Simulation summary

According to r2SCAN+D3(BJ)-ATM, Se substituting for Ge in thortveitite-type Sc2Ge2O7 (C2/m) (1 in 8) has an energy of substitution of 4.92 eV.

According to DFT-r2SCAN, a neutral barium vacancy (V_{Ba}) in BaSnZnSb2 (No. 9) (supercell of 30 atoms) (remark: doubtful) has an average DOS within approximately ±0.4 eV of the Fermi level of 0.196 states/eV per atom.

According to SevenNet-l3i5 (machine-learned potential), FeCo4 (0001) (No. 166) (thickness t = 4.0 Å) has an E_surf of 2.81 J m-2.

At the DFT-r2SCAN level, Ru (0001) (No. 166) (thickness t = 10.7 Å) shows a mean nearest-neighbour distance of 2.581 Å, a slab thickness d between the centres of the outermost atoms of 8.403 Å and a smallest interatomic separation of 2.557 Å.